Q: What does PET-OMat-S (machine-learned potential) give for Fe6InGaB (P-6)?
A: The Debye characteristic temperature from elastic data is 372.8 K.

Task: estimate the r²SCAN result for Ag4Cu5 (C2/m).
Answer: a 9.613 angstrom, lattice constant b 2.840 angstrom, cell parameter along the c axis 9.971 angstrom, ρ 9.788 g/cm3, ⟨dNN⟩ 2.560 angstrom and conventional-cell β 110.9 deg

Q: What does optPBE-vdW give for Ca substituting for K (CaK) in K2AuBr4 (P4/mmm) (1 in 8)?
A: The electronic DOS in a window of about ±0.4 eV centered on the Fermi energy is 0.277 states/eV per atom.

Q: What does AM05 give for Co4Pt5Cu (P4/mmm)?
A: The electronic DOS in a window of about ±0.4 eV centered on the Fermi energy is 1.086 states/eV per atom, the electron spin polarization in an energy window around EF is -47.99 % and the highest spin magnetic moment among all atomic sites is 1.824 μB.